α-cristobalite SiO<sub>2</sub>(101) surface with 4.9 single silanol groups per nm², band of the bend of OH bonded to Si (the 3rd highest in wavenumber of 3 such; 2 modes per cell) at the reacting site after the step Hf-O-H* + ZrCl4 → Hf-O-ZrCl3* + HCl (earlier: HfCl4 binds at O-H and loses Cl as HCl, then H2O replaces the grafted group's Cl with OH, releasing HCl (three times)), A<sub>cell</sub> = 1.6 nm²
functional: GGA-PBEsol
remark: such values missed their lab check in r2SCAN+rVV10; the product may have lower forms; less sure, as it couples to atoms that were held
harmonic wavenumber (intensity-weighted mean): 865 cm-1

low-density amorphous structure of InGaZnO<sub>4</sub> at 5.24 grams per cubic centimetre, 11 O atoms (those within 4 Å of the defect) at interstitial H (charge -1; as H on metal; nearest metals Ga at 1.6 Å, Zn at 1.8 Å, Ga at 3.0 Å, Zn at 3.2 Å and Ga at 3.3 Å)
functional: r²SCAN
remark: not checked against measurements; a learned potential made the glass; usually not the lowest form at this charge; without the cell's charged background, about 0.2 eV higher per unit of positive charge
mean initial-state O 1s binding-energy shift (relative to the same atoms without the defect): 0.04 eV

baddeleyite-type HfO<sub>2</sub>, vacancy-assisted diffusion of substitutional F on O sites, path: the lowest for long-range travel within one plane, charge +3
functional: r²SCAN
remark: the pair may not be bound; not checked against measurements
migration barrier: 1.43 eV

clean Si(111)-2×2 with adatoms, band of the antisymmetric Si-H stretch of SiH2 bonded to Cl and Si (one mode per cell) at the reacting site after the step SiH2Cl2(g) → SiH2Cl* + Cl* (at an adatom and the nearest rest atom (bare Si and bare Si)), 1.5 nm² cell
functional: r²SCAN+rVV10
remark: not checked against measurements; this method's intensities are noisy on Si and Ge, and weak ones by twofold or more; the product may have lower forms
infrared intensity (per cell, field normal to the surface): 0.7 km/mol

gaseous PHF⁺, singlet, cation of: fluorohydridophosphorus
functional: ωB97X-D3(BJ)
P-H distance: 1.431 Å
P-F distance: 1.520 Å
F-P-H angle: 97 degrees